Simulation summary

r2SCAN run on MgInCrS4 (Imma) finished: net spin moment = 0.00 Bohr magnetons per atom
r2SCAN run on lanthanum platinum zinc silicide La₂Pt₄ZnSi₃ (P4̄m2), (101) surface finished: specific surface energy = 1.34 J/m^2
HSE06 run on Ge₃Mg₂O₈ (C2/m) finished: theoretical Eg^dir = 5.66 eV, calculated density = 4.88 g/cc, ΔE vs. competing phases = 31 meV atom⁻¹
r2SCAN run on magnesium manganese telluride Mg₃MnTe₄ (I4̄2m) finished: volume per atom = 33.3 A^3/atom
r2SCAN run on barium yttrium manganese oxide Ba₂YMn₃O₇ (Pmmm) finished: calculated density = 6.00 g/cc, ΔE vs. competing phases = 15 meV atom⁻¹, cohesive energy Ec = 5.59 eV/atom, DOS at EF = 0.11 per eV per atom
r2SCAN run on SrNb2O4 (Pbcm), (010) surface finished: IP = 2.43 eV
BSE on r2SCAN run on PPrS (Pnma) finished: P K-edge linear dichroism = 0.48 Mb, Bethe-Salpeter exciton binding energy Eb of the first P 1s absorption peak = -0.1 eV
r2SCAN run on scandium magnesium germanide Sc₂MgGe₂ (P4/mbm) finished: shear modulus G = 68 GPa, modulus of elasticity in tension = 161 GPa